Task: estimate the SCAN result for Ti2Fe (No. 139).
Answer: average DOS within approximately ±0.2 eV of the Fermi level 1.085 states/eV per atom and average vF 2.619 10⁵ m/s

Q: What does AM05 give for AgZnIn2 (No. 166) (remark: doubtful)?
A: The average vF is 9.713 10⁵ m/s.